GGA-PBEsol run on 1.1 µm of AlAs, doped to 5e16 cm⁻³ finished: formation energy relative to the binaries = 0.0 meV per atom
GGA-PBEsol run on GaInSb2 system at a strain level of −1.9 percent finished: formation energy relative to the binaries = 15.6 meV per atom
GGA-PBEsol run on cubic (3C) AlGaN2 layer with a thickness of 20 µm and a doping density of 6 × 10¹⁵ cm⁻³ finished: formation energy relative to the binaries = 16.0 meV per atom
GGA-PBEsol run on Ga4As3Sb at +0.3% strain finished: formation energy relative to the binaries = 25.4 meV per atom
GGA-PBEsol run on cubic (3C) C drift region of thickness 14 µm and dopant density 2 × 10^15 cm^-3 finished: formation energy relative to the binaries = 0.0 meV per atom
GGA-PBEsol run on 0.97 µm of Ga3InP4, doped to 1e16 cm⁻³ finished: formation energy relative to the binaries = 21.0 meV per atom
GGA-PBEsol run on Ga3InAs3P system at a strain level of +1.2 percent finished: formation energy relative to the binaries = 28.9 meV per atom
GGA-PBEsol run on Ga2AsP (thickness 1.4 µm, doping 1.5e16 cm⁻³) finished: formation energy relative to the binaries = 8.4 meV per atom
GGA-PBEsol run on In4AsP3 system at a strain level of +1.75 percent finished: formation energy relative to the binaries = 4.5 meV per atom
GGA-PBEsol run on Ga3InAs4 system at a strain level of −1.2 percent finished: formation energy relative to the binaries = 17.3 meV per atom
GGA-PBEsol run on In4AsP2Sb system at a strain level of −1.3 percent finished: formation energy relative to the binaries = 35.6 meV per atom
GGA-PBEsol run on cubic (3C) AlN layer with a thickness of 20 µm and a doping density of 4 × 10¹⁵ cm⁻³ finished: formation energy relative to the binaries = 22.7 meV per atom
GGA-PBEsol run on 1.12 µm of Al2Ga2As3Sb, doped to 1e15 cm⁻³ finished: formation energy relative to the binaries = 46.5 meV per atom
GGA-PBEsol run on 1.1-µm-thick AlGaAs2 layer doped at 1 × 10¹⁵ cm⁻³ finished: formation energy relative to the binaries = 4.4 meV per atom
GGA-PBEsol run on InAs system at a strain level of −1.5 percent finished: formation energy relative to the binaries = 0.0 meV per atom
GGA-PBEsol run on 10-µm-thick 3C-SiC drift layer with a doping concentration of 2 × 10¹⁶ cm⁻³ finished: formation energy relative to the binaries = 0.0 meV per atom
GGA-PBEsol run on 10-µm-thick 2H-BN drift layer doped to 5 × 10¹⁶ cm⁻³ finished: formation energy relative to the binaries = 16.4 meV per atom
GGA-PBEsol run on 10-µm-thick 3C-BN drift layer with a doping concentration of 5 × 10¹⁶ cm⁻³ finished: formation energy relative to the binaries = 0.0 meV per atom
GGA-PBEsol run on 1.7-µm-thick GaP layer doped at 1 × 10¹⁵ cm⁻³ finished: formation energy relative to the binaries = 0.0 meV per atom
GGA-PBEsol run on GaSb at −2% strain finished: formation energy relative to the binaries = 0.0 meV per atom
GGA-PBEsol run on cubic (3C) AlGaN2 layer with a thickness of 20 µm and a doping density of 2 × 10¹⁵ cm⁻³ finished: formation energy relative to the binaries = 16.0 meV per atom
GGA-PBEsol run on 8-µm-thick 2H-Al2GaInN4 drift layer doped to 1 × 10¹⁶ cm⁻³ finished: formation energy relative to the binaries = 67.5 meV per atom